Computed values

[PET-OMAD-S (machine-learned potential)] Pt3TeSSe4, sheet: energy of mixing from Pt3S2Se4 and Pt3Te2Se4 as such sheets = 13.04 meV/atom
[PW91] CuGaSSe [#9], neutral Va_{Se} center, +0.75% equibiaxial strain parallel to (001) ({001} of the underlying tetragonal lattice), 32-atom simulation cell, pure elements as reservoirs (remark: doubtful: it includes the strain energy of another functional's geometry): defect formation energy = 2.3 eV